Calculated properties

## Na and B co-doped wurtzite ZnO (16.7% and 16.7% of cation sites, respectively), no applied stress, one SQS realization with cell contents Zn32Na8B8O48
r²SCAN+rVV10 results
remark: not checked against measurements
vL along c at constant D: 5.67 km/s

## Be and Zr co-doped wurtzite GaN (25% and 25% of cation sites, respectively), no applied stress, one SQS realization with cell contents Ga24Be12Zr12N48
r2SCAN results
remark: not checked against measurements
vL along c at constant D: 7.12 km/s

## wurtzite-type ZnO containing Al at 4.17% of cation sites and charge-balancing cation vacancies at 2.08% of cation sites, no applied stress, one SQS realization with cell contents Zn45Al2O48
HSE06 results
remark: not checked against measurements
vL along c at constant D: 6.40 km/s

## wurtzite Zn0.67Mg0.33O with Ge on 4.17% of the cation sites and compensating vacancies on 4.17% of the cation sites, stress-free, one quasi-random Zn28Mg16Ge2O48 cell
LDA results
remark: not checked against measurements
vL along c at constant D: 6.30 km/s

## Ga and Gd co-doped wurtzite AlN (4.17% and 4.17% of cation sites, respectively), no applied stress, one SQS realization with cell contents Al44Ga2Gd2N48
r2SCAN results
vL along c at constant D: 10.16 km/s

## wurtzite ZnO with Cd on 8.33% of the cation sites, (0001) film at 0% biaxial strain, one quasi-random Zn44Cd4O48 cell
PBEsol results
remark: not checked against measurements; the gap is narrow, which makes responses unsure
vL along c at constant D: 6.13 km/s

## wurtzite-type Zn0.67Mg0.33O containing Si at 4.17% of cation sites and charge-balancing cation vacancies at 4.17% of cation sites, no applied stress, one SQS realization with cell contents Zn28Mg16Si2O48
PBEsol results
remark: not checked against measurements
vL along c at constant D: 6.33 km/s

## wurtzite ZnS alloyed with Mg at 4.17% of the cation sites, no applied stress, one SQS realization with cell contents Zn46Mg2S48
HSE06 results
remark: not checked against measurements
vL along c at constant D: 5.96 km/s

## wurtzite-type ZnO containing Ce at 2.08% of cation sites and charge-balancing cation vacancies at 2.08% of cation sites, no applied stress, one SQS realization with cell contents Zn46CeO48
r2SCAN results
remark: not checked against measurements
vL along c at constant D: 6.33 km/s

## Sr and Ge co-doped wurtzite GaN (4.17% and 4.17% of cation sites, respectively), no applied stress, one SQS realization with cell contents Ga44Sr2Ge2N48
r²SCAN+rVV10 results
remark: not checked against measurements
vL along c at constant D: 7.85 km/s